{"compound": "Ru(dmbd)(CO)₃* → Ru(CH₃C(CH₂)C(CH₂)CH₂)(CO)₃* + H* on Ru(101̄5) at 5.9 NH per nm² precoverage", "system": "1.69 nm² cell, dmbd: 2,3-dimethylbutadiene", "method": "harmonic transition-state theory on RPBE//rev-vdW-DF2", "remark": "the barrier may be far too high, as the path may not begin at the reactant's lowest pose; the layer rearranges into a higher form than its reference, and a lower one may exist; the search may have missed a lower arrangement of the layer; may be too fast, as any rise to the separated fragments isn't counted; further bonds break past the saddle", "log10 of the reaction probability per collision from the gas (300 °C, if the layer doesn't block it)": -9.3}